Q: What does r2SCAN give for monoclinic Ti2MgO5 (space group C2/c)?
A: The frequency of the highest polar LO mode is 891 cm⁻¹.

Q: What does r2SCAN give for monoclinic DyP5 (space group P21/m)?
A: The frequency of the highest polar LO mode is 485 cm⁻¹.

Task: estimate the r²SCAN and r²SCAN+rVV10 result for CdZnSe2 (space group P-4m2).
Answer: frequency of the highest polar LO mode 232 cm⁻¹

Task: estimate the r2SCAN result for beta-Y2NCl3 (space group C2/m).
Answer: frequency of the highest polar LO mode 608 cm⁻¹

Task: estimate the r2SCAN result for rhombohedral CaTiS3O12 (space group R3c).
Answer: frequency of the highest polar LO mode 1326 cm⁻¹

Task: estimate the r2SCAN result for orthorhombic NaMg2Se2O7H (space group Pnma).
Answer: frequency of the highest polar LO mode 3804 cm⁻¹

Task: estimate the r²SCAN and PBEsol+U result for rhombohedral Cr3AlZn2Se8 (space group R-3m).
Answer: frequency of the highest polar LO mode 345 cm⁻¹

Q: What does r2SCAN give for monoclinic CdCu2SiTeS3 (space group Cm)?
A: The frequency of the highest polar LO mode is 505 cm⁻¹.

Task: estimate the r²SCAN+U and HSE06 result for trigonal Ta2NiO6 (space group P321).
Answer: frequency of the highest polar LO mode 847 cm⁻¹

Task: estimate the r²SCAN and r²SCAN+rVV10 result for monoclinic OsO3F2 (space group P21/c).
Answer: frequency of the highest polar LO mode 1035 cm⁻¹

Task: estimate the r2SCAN result for orthorhombic AlOF (space group Pnma).
Answer: frequency of the highest polar LO mode 944 cm⁻¹

Task: estimate the r2SCAN result for Zr3SnO8 (space group P-43m).
Answer: frequency of the highest polar LO mode 728 cm⁻¹